compound & space group & functional & mixing enthalpy with respect to R-3 SrMo$_6$S$_8$ and R-3 SrW$_6$S$_8$ [meV atom⁻¹] \\
\hline
SrMo$_3$W$_3$S$_8$ & P1, No. 1 & MACE-MPA-0 (machine-learned potential) & -15.61 \\